Computed values

crystal, space group, system, functional, remark, mh* (harmonic average over directions) [m₀]
Rb4MoS4, P-43m, +1.2% shear strain between [110] and [001], DFT-PBEsol, doubtful: the gap is so narrow that the bands may be inverted, 1.977